Computed values

Q: What does PBEsol give for SrCa2MgO4 in Cmmm?
A: The CBM effective mass is 0.59 m_e.

Task: estimate the HISS result for lithium gallium selenide (LiGaSe2) in #122.
Answer: CBM effective mass 0.26 m_e

Task: estimate the LDA result for F2 Li2 O6 Se1 Te1 in #8.
Answer: CBM effective mass 0.82 m_e

Q: What does r²SCAN give for NaCl-type cesium fluoride (uniaxial [001] strain of +1.6%, laterally clamped)?
A: The CBM effective mass is 0.42 m_e.

Task: estimate the TASK result for Na2Mg2AsBi in P4mm.
Answer: CBM effective mass 0.28 m_e

Task: estimate the LDA result for N2 O1 Ti2 in #139 (remark: doubtful).
Answer: CBM effective mass 0.22 m_e

Task: estimate the PBEsol result for the strontium calcium tungsten oxide SrCaW2O8 in #82 (remark: doubtful).
Answer: CBM effective mass 3.32 m_e

Task: estimate the r²SCAN result for the scandium aluminum gallium oxide Sc4Al3GaO12 in #2.
Answer: CBM effective mass 3.49 m_e